At the HSE06-D3(BJ)//r2SCAN+rVV10 with a ωB97M-V cluster correction level, the reaction N-H* + ZrCp(NMe2)3 → N-Zr(C5H5)(NMe2)2* + HNMe2 (first ligand exchange) on (101) face of α-cristobalite (SiO$_2$) bearing 4.9 NH$_2$ per square nanometre (computational cell spanning 1.63 nm^2) (remark: r2SCAN+rVV10 missed its lab check on barriers; the surface is metastable, as it has a lower form) shows a transition-state energy above the adsorbed reactants of 0.52 eV, an energy of the activated complex with the isolated reactants taken as zero of -0.44 eV, a transition-state energy relative to the adsorbed products of 0.67 eV and a maximum rise in energy from any state to a later one on the full reaction and desorption profile of 0.52 eV.